DFT results

1T-tin(IV) selenide (space group No. 164), two-dimensional structure, 3 layers by PBEsol+D3 => ionization potential 5.92 eV